Computed values

amorphous (Al2O3)0.65(Na2O)0.35; r2SCAN+rVV10 (remark: a learned potential made the glass; this method failed its lab check; its conductivities tend to be low); Allen-Feldman thermal conductivity (600 K) 1.26 W/(m K)
amorphous B18C65N17 (ρ = 2.546 g/cm³); r2SCAN+rVV10 (remark: a learned potential made the glass); harmonic heat capacity (100 K) 0.124 J/(g K); harmonic heat capacity (150 K) 0.275 J/(g K); harmonic heat capacity (200 K) 0.446 J/(g K); harmonic heat capacity (250 K) 0.618 J/(g K); harmonic heat capacity (300 K) 0.781 J/(g K); harmonic heat capacity (400 K) 1.07 J/(g K)
amorphous Ge9As15Te56S20; r2SCAN+rVV10 (remark: a learned potential made the glass; its conductivities tend to be high); Cahill-Pohl minimum thermal conductivity at 300 K 0.25 W/(m K); Cahill-Pohl minimum thermal conductivity at high temperature 0.26 W/(m K); longitudinal speed of sound 2.25 km/s; transverse speed of sound 1.23 km/s
amorphous Si85C7H8 (at.%, ρ = 2.114 g/cm³); r2SCAN+rVV10 (remark: a learned potential made the glass; this method failed its lab check; its conductivities tend to be low); Allen-Feldman thermal conductivity (100 K) 0.391 W/(m K); Allen-Feldman thermal conductivity (150 K) 0.510 W/(m K); Allen-Feldman thermal conductivity (200 K) 0.577 W/(m K); Allen-Feldman thermal conductivity (250 K) 0.616 W/(m K); Allen-Feldman thermal conductivity (400 K) 0.666 W/(m K); Allen-Feldman thermal conductivity (500 K) 0.679 W/(m K)